Simulation summary

adsorbed AlI3 on Al/Ni-terminated NiAl(110); detailed balance with unit sticking on rev-vdW-DF2 (remark: this method missed its lab check on binding energies); common logarithm of the desorption rate coefficient k_des in s⁻¹ at 200 °C -4.2; common logarithm of the desorption rate coefficient k_des in s⁻¹ at 300 °C -0.6; common logarithm of the desorption rate coefficient k_des in s⁻¹ at 400 °C 1.9
gas-phase reaction Ta(OMe)5 + H2 → TaH(OMe)4 + MeOH; ωB97M(2)//PBE0-D3(BJ) (remark: not checked against measurements); enthalpy of reaction at 298 K 120.3 kJ mol⁻¹
Ru(0001) surface with a 1/4 ML p(2×2) oxygen adlayer in hcp hollow sites, C atom (bonded to 2 H, C and S) of intact adsorbed EtSH, coverage 0.99 per nm²; r²SCAN ΔSCF on r²SCAN+rVV10 geometries (remark: not checked against measurements); core-level C 1s binding-energy shift (relative to C bonded to 2 H, C and S in gaseous EtSH, after adding the adsorbate-free surface's work function) -1.43 eV; initial-state part of the C 1s shift (relative to C bonded to 2 H, C and S in gaseous EtSH, after adding the adsorbate-free surface's work function) 1.06 eV; final-state (screening) part of the C 1s shift (relative to C bonded to 2 H, C and S in gaseous EtSH, after adding the adsorbate-free surface's work function) -2.49 eV
monoclinic (P21/c) ZrO2 where Y and Ce occupy 12.5% and 6.25% of the cation sites and compensating vacancies occupy 3.12% of the O sites, stress-free, one quasi-random Zr26Y4Ce2O62 cell; GGA-PBEsol; mean static relative permittivity at constant strain 20.9; ε_min^S (static, smallest principal value) 18.7; intermediate principal low-frequency dielectric constant at constant strain, ionic plus electronic 20.9; largest principal static ε_r at constant strain 23.0